RPBE//rev-vdW-DF2 gives the reaction Al(N(CH3)2)3I* → Al(N(CH3)2)3* + I* on Al/Cu-terminated η2-CuAl(001) (axes b < c < a) (remark: this method puts whole depositions too far uphill) a surface reaction energy ΔE, each adsorbate in its own cell of -0.43 eV.
r2SCAN meta-GGA gives Ag on Ge's site at the perfect screw dislocation in Ge in Fd-3m (Burgers vector 1/2⟨110⟩, line along ⟨110⟩, core structure: glide set, reconstructed with a double period, one defect per 16.1 Å of line) (remark: this method missed its lab check in Si; the clean dislocation would itself be charged) a dislocation binding energy of the defect with charge -1, positive if attractive of 1.39 eV.
RPBE on r²SCAN geometries gives one impact of a neutral 25 eV Ar atom on Si(111), with one H on each top Si atom, after 7.8 exchanges per nm² of H for Cl (incident along the normal, on a line that passes 1.72 Å from Cl 2.1 Å above the top and 1.72 Å from Si at the top, slab at 0 K, at the moment of the greatest force on the projectile) (remark: not checked against measurements; one trajectory, not a mean) a relative potential energy (reference: substrate at rest, projectile far from the surface) of 5.87 eV.
DFT-LDA gives polar orthorhombic (Pca21) Hf0.5Zr0.5O2 with Er on 6.25% of the cation sites and compensating vacancies on 1.56% of the O sites (clamped to the polar phase's (001) plane at -2% biaxial strain, in its own lowest orientation, one quasi-random Hf15Zr15Er2O63 cell) (remark: not checked against measurements; 4f levels left out) a theoretical bandgap (counting any defect levels) of 3.38 eV.
transition-state theory on RPBE with r²SCAN+rVV10's prefactor gives one adsorbed aluminum atom at a step with a triangular microfacet (B type) on the (0001) surface of zinc (remark: the same calculation in r2SCAN+rVV10 missed its lab check on barriers; the adatom is metastable, as it's lower once it enters or rearranges the surface; the prefactor is assumed, and may be tenfold off; only a scale, as the barrier is under 3 kT) a Γ_ex per path for step descent at 25 °C of 7.7e+11 s⁻¹, a Γ_ex per path for step descent at 100 °C of 1.1e+12 s⁻¹, a Γ_ex per path for step descent at 250 °C of 1.6e+12 s⁻¹ and a Γ_ex per path for step descent at 400 °C of 1.9e+12 s⁻¹.
LAK on r²SCAN geometries gives an O atom (bonded to 3 In and 1 Zn; 2.62 Å from the defect) at interstitial H (charge -1; as H on metal; nearest metals Zn at 1.6 Å, In at 1.9 Å, Zn at 2.2 Å, In at 3.2 Å and In at 3.2 Å) in amorphous In-Zn mixed oxide with a molar In-to-Zn ratio of 1:1 (remark: such values missed their lab check; a learned potential made the glass; usually not the lowest form at this charge) a ¹⁷O NMR quadrupolar coupling parameter C_Q of 2.45 MHz.
RPBE//rev-vdW-DF2 predicts that O₃ adsorbed on Ru(0001) precovered with 1.3 hfac per nm² (1.59 nm² cell, hfac: hexafluoroacetylacetonate) (remark: the same calculation in rev-vdW-DF2 missed its lab check on clean surfaces; an adsorbed state may be short-lived; only a state on top of the layer, and a chemisorbed one may have been missed; it may split as it lands) has an E_ads (negative if bound) of 0.04 eV.
HSE06 (partly with r²SCAN force constants) + T-matrix and Boltzmann transport gives Y replacing Si in zincblende SiC (1 × 10²⁰ cm⁻³ neutral defects, each with 1 unpaired spin) (remark: the same calculation in r2SCAN missed its lab check; leaves out scattering by the defect's spin or reorientation; may not be converged in the phonon mesh; from a small supercell, whose images affect the defect strongly) a thermal conductivity (lattice part, 200 K) of 238 W/(m·K), a thermal conductivity (lattice part, 400 K) of 157 W/(m·K) and a thermal conductivity (lattice part, 600 K) of 118 W/(m·K).
r²SCAN+rVV10 predicts that a C atom (bonded to 3 H and N; one of 2 alike) of intact adsorbed HNMe2 on amorphous SiO₂ with 4.1 F atoms/nm² (areal coverage of 0.69 per square nanometer) (remark: one small patch, and a learned potential made the glass; the surface is metastable, as it has a lower form) has a d_C-H of 1.09 Å, a d_C-N of 1.48 Å and a vertical position with respect to the top non-H surface atom prior to adsorption of 0.3 Å.
ωB97M-V/SMD//B3LYP-D4 predicts that Ge–O scission by OH⁻(aq) in the Ge(OH)₂F-OSiH₃ cluster representing the oxide of SiGe (3 additional explicit water molecules, 1 M etchant, associative mechanism) (remark: this method missed its lab check) has a G(first intermediate, adduct) − G(separated reactants) at 25 °C of -7.7 kJ/mol, a Gibbs free energy of the second transition state (H transfer) relative to the separated reactants at 25 °C of 2.5 kJ/mol, a ΔG(separated reactants → adduct Int2) at 25 °C of 0.9 kJ/mol, a Gibbs free energy of the third intermediate (adduct) relative to the separated reactants at 25 °C of -65.2 kJ/mol and a Gibbs free energy of the fourth transition state (Ge-O bond cleavage) relative to the separated reactants at 25 °C of -12.9 kJ/mol.
r²SCAN on r²SCAN+rVV10 geometries gives the reaction Si-O + CH3OH → Si-OCH3 + H-O of one molecule with one Si-O bond in porous OSG (SiCOH) with CH3/Si = 2/3 (Si₂₇C₁₈O₄₅H₅₄ cell) (for one 1.64 Å Si–O bond selected for low transition-state energy, attacked Si coordinated by 3 O and 1 C, leaving O by 2 Si, Si–O–Si angle 128°) (remark: not checked against measurements; the glass is a bond-switching model) a relative energy ΔE of the reactant complex (free gas + empty glass = 0) of -0.25 eV.
a mean-field microkinetic model on RPBE//rev-vdW-DF2 (worse than guessing on published processes) predicts that thermal ALD of Mo2N on Mo/N-terminated β-Mo2N(001) from MoCl5, then NH3, then H2 (doses: 10 Pa for 2 s then 100 Pa for 10 s then 100 Pa for 10 s, with 5 s purges) (remark: this model missed its lab check; the model lacks some of a nitride's states, so a lack of growth may be false; saturation is unsure, as dense layers rebuild the surface; no growth of Mo2N, with solid MoCl2 favoured; that may be false, as this functional puts deposition too far uphill) has a net growth per cycle of molybdenum at a deposition temperature of 100 °C of 0.00 atoms/nm² and a net growth per cycle of nitrogen at a deposition temperature of 100 °C of 0.00 atoms/nm².
ωB97M-V/SMD//B3LYP-D4 predicts that the second intermediate in the aqueous cleavage of the Hf-N bond of Hf(NH2)3-NHHf(NH2)3 (a cluster model of a nitrogen-rich nitride of Hf) by F⁻ (3 further explicit waters, etchant at 1 mol/L, a path on which the metal first binds the new group; at this point: with the bond whole and a new group other than water on the metal) has a Wiberg bond order (WBO) of the hafnium–nitrogen bond to the leaving group of 0.36, an IAO partial charge of the central Hf of 1.49 e and a leaving-nitrogen IAO charge of -0.96 e.
LAK on r²SCAN geometries gives a Zn atom (bonded to 4 O; to 5 O without the defect; 3.85 Å from the defect) at an O vacancy (charge +2; the missing O was bonded to 4 Zn; nearest metals Zn at 1.5 Å, Zn at 1.9 Å, Zn at 2.8 Å, Zn at 2.9 Å and Zn at 3.0 Å) in amorphous In-Zn mixed oxide with a molar In-to-Zn ratio of 1:3 (remark: such values missed their lab check; a learned potential made the glass; includes a lasting rearrangement of the glass) a ⁶⁷Zn quadrupolar coupling constant C_Q of -22.9 MHz.
r²SCAN molecular dynamics predicts that the recoil ejection of Mo from the surface of molybdenum (100) (clean starting surface, added nitrogen coverage 7.6 nm⁻²) (θ = 0° kick along the outward normal to Mo, anchored by 9 Mo-Mo and 4 Mo-N bonds, 0.35 Å below the highest atom, 0.79 nm² cell, 0 K) (remark: this method missed its lab check on differences between elements' cohesive energies; from the kinematics of one elastic head-on hit from behind, so not a sputtering threshold) has a He ion energy at which the maximum energy transfer equals the threshold recoil energy of 49.7 eV, a Ne ion energy at which the maximum energy transfer equals the threshold recoil energy of 13.3 eV, an Ar ion energy at which the maximum energy transfer equals the threshold recoil energy of 9.21 eV, a Kr ion energy at which the maximum energy transfer equals the threshold recoil energy of 7.68 eV, a Xe ion energy at which the maximum energy transfer equals the threshold recoil energy of 7.84 eV and an electron energy E_e required to produce the threshold recoil in a head-on elastic collision of 265 keV.
HSE06 on r²SCAN geometries predicts that N-site As at an a+c mixed threading dislocation (TMD) in AlN in P6₃mc (b = 1/3⟨11-23⟩, line direction [0001], slip plane (11̄00), lowest-energy core found, one defect every 10.0 Å along the line) (remark: not checked against measurements) has a charge transition level ε(+2/+1) in the bulk, relative to the VBM of 0.50 eV and a charge transition level ε(+1/0) in the bulk, relative to the VBM of 1.20 eV.
r2SCAN meta-GGA gives Sn in I41/amd (white-tin-type structure, in tension along [110], other stresses relaxed) a transverse strain along [001] at 15% tensile strain of -2.9 %.
HSE06 hybrid DFT gives oxygen interstitial close to the amorphous HfO₂/amorphous In₃GaZn₂O₈ interface (1.0 Å into the amorphous HfO₂ layer from interface #1, charge-+2 geometry bonded to 2 Hf + 1 O + 1 Zn, charge--2 geometry bonded to 1 Hf + 1 In + 1 Zn) (remark: one site in one model; a metastable level; this method missed its lab check; includes rebonding) a charge transition level above the a-In₃GaZn₂O₈ VBM for -1 → -2, at the fixed geometry of the initial charge state of 2.82 eV, a Franck-Condon shift in the final state of the -1 → -2 charge transition of 1.60 eV, a charge transition level above the a-In₃GaZn₂O₈ VBM for -2 → -1, at the fixed geometry of the initial charge state of -0.04 eV, a Franck-Condon shift in the final state of the -2 → -1 charge transition of 1.26 eV and a mass-weighted structural difference between the equilibrium geometries in charge states -1 and -2 of 5.8 amu^½ Å.
r2SCAN meta-GGA gives oxygen-doped P6₃mc InN with 2.78% substitution on the nitrogen sublattice (8.9×10²⁰ dopant atoms/cm³) (periodically repeated neutral dopants, lattice constants fixed at the undoped r2SCAN values, no SOC) (remark: not checked against measurements) a rigid-band E_F − E_CBM of the pure host at equal electron concentration of 1.582 eV and a Fermi-level DOS of the undoped crystal in the rigid-band approximation (RBA) at the same electron density n of 1.7e+21 per eV per cm³.
r²SCAN ΔSCF predicts that an O atom (neighbours Ga at 1.81 Å (which has 4 O), Ga at 1.86 Å (4 O), In at 2.12 Å (6 O); 2.06 Å from the defect) at an O vacancy (charge +2; the missing O was bonded to 1 In and 2 Ga; nearest metals Ga at 2.3 Å, Ga at 2.4 Å, In at 2.6 Å, Zn at 2.8 Å and Ga at 3.1 Å) in amorphous In-Ga-Zn oxide (In:Ga:Zn = 2:3:1) (remark: not checked against measurements; a learned potential made the glass; includes a lasting rearrangement of the glass; without the cell's charged background, about 0.2 eV higher per unit of positive charge) has an O 1s core-level binding energy shift relative to the O average in the defect-free film of 0.57 eV.
HSE06 (partly with r²SCAN force constants) + T-matrix and Boltzmann transport predicts that Hf replacing Si in beta-Si₃N₄ in P6₃/m (defects of charge -2 at 1×10²⁰ cm⁻³, no scattering by free electrons or holes, mean over crystal directions) (remark: the same calculation in r2SCAN missed its lab check on dopants that give free carriers; the defect's scattering is probably a little low; this method makes the pure crystal's conductivity far too high) has a lattice thermal conductivity κ_L at 300 K including only the force-constant perturbation of the defect of 77.7 W/(m·K).
HSE06 hybrid DFT predicts that Zn at an interstitial site in rhombohedral BaTiO₃ in R3m (remark: a lower state may be missing; this method missed its lab check on levels) has a free-to-bound emission linewidth at 300 K (hole capture in charge state +1) of 0.72 eV.
PBEsol ΔSCF on HSE06 geometries predicts that a Si atom (bonded to 1 H at 1.63 Å, 3 Ge at 2.36 to 2.53 Å and 1 Si at 2.37 Å; bonded to the added H; 6.2 Å into the Si0.5Ge0.5 from the Si0.5Ge0.5/SiO2 interface at the channel's upper face) at interstitial H (charge -1; 7.2 Å into the Si0.5Ge0.5 from the Si0.5Ge0.5/SiO2 interface at the channel's upper face) in a stack of HfO₂/SiO₂/Si₀.₅Ge₀.₅(001) (channel strained to Si) (remark: atoms' shifts narrowly missed their lab check; one small model of the interface; the alloy is an ordered stand-in; the frozen core made Si's shifts 12% too large in test molecules) has a Si 2p core-level shift (CLS) referenced to the same atom in the defect-free cell of -0.36 eV, a Si 2p chemical shift due to initial-state effects, relative to the same atom in the defect-free system of -0.40 eV and a final-state (screening) contribution to the Si 2p binding energy shift relative to the same atom in the defect-free structure of 0.04 eV.
LAK on r²SCAN geometries predicts that a Zn atom (bonded to 4 O; 3.03 Å from the defect) at interstitial H (charge -1; as H on metal; nearest metals Zn at 1.6 Å, Zn at 1.7 Å, Ga at 2.7 Å, Zn at 3.0 Å and Ga at 3.5 Å) in amorphous Ga-Zn mixed oxide with a molar Ga-to-Zn ratio of 1:2 (remark: such values missed their lab check; a learned potential made the glass; usually not the lowest form at this charge; includes a lasting rearrangement of the glass) has a ⁶⁷Zn quadrupolar coupling constant C_Q of -22.4 MHz.
r2SCAN meta-GGA gives Ga-site Zn at an a+c mixed threading dislocation (TMD) in GaN in P6₃mc (b = 1/3⟨11-23⟩, line direction [0001], slip plane (11̄00), lowest-energy core found, one defect every 10.4 Å along the line) (remark: this method missed its lab check in Si; may not be converged with the cell's size; the clean core glided as it trapped holes) a defect–dislocation binding energy at E_F = E_V + 0.5 eV, positive for attraction of 1.22 eV and a defect–dislocation binding energy at E_F = E_V + 1.99 eV, positive for attraction of 0.79 eV.
RPBE gives diffusion of the Si self-interstitial along the coincidence interface of B20 CoSi(001) with Ti(0001) (surface cell ratio 6:15, misorientation 0°, Ti strain ε1 = 3.4%, ε2 = -0.5%) (remark: the same calculation in r2SCAN missed its lab check; an idealized interface; metastable, as the host can rebuild around the defect; not relaxed in its magnetic state; may depend on the cell's width; the interface was relaxed in a higher electronic state) an energy barrier to migration along [100] of 2.46 eV.
optB88-vdW//rev-vdW-DF2 predicts that CH₂C(CH₂)NH₂(ads) → CH₂C(CH₂)NH(ads) + H(ads) on NiSi(010) (Ni/Si termination, b < a < c) (remark: not checked against measurements) has a surface reaction energy ΔE, each adsorbate in its own cell of -0.33 eV.
rev-vdW-DF2 predicts that the band of the bend of OH bonded to Al, Ga and In (the lower in wavenumber of 2 such; one mode per cell) at the reacting site after the step O-H* + O-AlMe2* → (O)2AlMe* + CH4 (earlier: AlMe3 monomer binds at O-H and loses Me as CH4) on amorphous InGaZnO₄ surface with 6.9 OH groups per nm² (cell covering 1.2 square nanometres) (remark: such values missed their lab check in r2SCAN+rVV10; one small patch, and a learned potential made the glass; the product may have lower forms) has a harmonic normal-mode frequency of 945 cm⁻¹.
HSE06 hybrid DFT gives interstitial H near Si₃N₄-covered polar faces of GaN (5.0 Å into a-Si₃N₄, interface 1 = Ga-face (0001) GaN in contact with Si₃N₄, 1 N bonding in the +1 charge state, 1 Si bonding in the -1 charge state, Fermi energy at the GaN VBM, H₂ molecules as reference) (remark: one site in one model; its depth differs with its charge; not checked against measurements) a ΔH_f (q = +1) of -2.63 eV.
optB88-vdW//rev-vdW-DF2 gives the reaction AlH2(acac)* → AlH(acac)* + H* on Al-terminated NiAl(100) (acac: acetylacetonate) (remark: the same calculation in rev-vdW-DF2 missed its lab check) an E_TS − E(gas-phase reactant) of -3.46 eV.
ωB97M-V/SMD//B3LYP-D4 predicts that the third transition state in the aqueous cleavage of the Ge-O bond of Ge(OH)F2-OSiH3 (a cluster model of SiGe's oxide) by H3PO4 (3 further explicit waters, etchant at 1 mol/L, associative path; at this point: H transfer) has a Wiberg bond order (WBO) of the germanium–oxygen bond to the leaving group of 0.46, an IAO partial charge of the central Ge of 1.79 e and a leaving-oxygen IAO charge of -0.87 e.
CCSD(T)//PBE0-D3(BJ) predicts that the gas-phase reaction RuCl3 + SiH4 → RuHCl2 + SiH3Cl (remark: not checked against measurements; the program warned about an electronic state) has a ΔH(298 K) of reaction of -70.0 kJ/mol.